DFT results

[the study of a defect in HSE06 (with r²SCAN+rVV10's lattice and size correction)] CdGa2Se4 [Pc], La on Cd's site: acceptor transition level of the defect above the valence band maximum (HSE06) = 2.42 eV
[DFT-r2SCAN] Zr32WAl15C16 [P63/mmc] (remark: the magnetic order is undecided): net magnetization = 0.0 μ_B/atom